Calculated properties

## La8Te2S2I5 (space group P-3m1)
r2SCAN+rVV10 results
net magnetic moment μ: 0.0 μB/atom

## As2Se (space group P-3m1)
r2SCAN+D4 results
mean atomic volume: 23 Å³/atom

## Ca3Ir2O9 (space group R-3c)
r²SCAN results
computed smallest direct gap: 0.92 eV

## U2Ir3Ga (space group P63/mmc)
r²SCAN results
formation energy from the elements: -0.8 eV atom⁻¹

## double perovskite Cs2NaInBr6
r2SCAN+rVV10 results
net magnetic moment μ: 0.0 μB/atom

## Cu2Ga2Te3S (space group C2)
r²SCAN results
density: 5.68 g/cm3
energy above the convex hull of competing phases: 30 meV atom⁻¹
cohesive energy: 3.31 eV atom⁻¹

## Cs2Zn3GeSb4 (space group Ibam)
r²SCAN results
formation energy from the elements: -0.3 eV atom⁻¹

## BaSr5O6 (space group C2/m)
r²SCAN results
bulk modulus B_0: 89 GPa

## α-Na2UO4
r²SCAN results
CBM effective mass: 12.48 m_e

## BaAg2SiTe4 (space group I222)
HSE06 results
computed smallest direct gap: 0.22 eV

## BaZnBi2 (space group I4/mmm)
r²SCAN results
net magnetic moment μ: 0.0 μB/atom

## Gd3ZnO (space group Pm-3m)
r²SCAN results
G: 48 GPa
E: 120 GPa

## Zr2FeCo3 (space group R-3m)
r²SCAN results
average energy of a set of vacancies: 1.90 eV

## Ti3SnO8 (space group Cmmm), neutral V(Ti), at the Ti-rich extreme
r²SCAN results
defect formation energy: 14.2 eV

## AgCdInSe3 (space group I-42d)
r2SCAN+rVV10 results
density: 5.68 g/cm3
energy above the convex hull of competing phases: 3 meV atom⁻¹
cohesive energy: 3.11 eV atom⁻¹

## BiInO2 (space group Pnma)
r2SCAN+rVV10 results
density: 8.89 g/cm3
energy above the convex hull of competing phases: 61 meV atom⁻¹
cohesive energy: 4.14 eV atom⁻¹
total density of states (TDOS) at E_F: 0.13 per eV per atom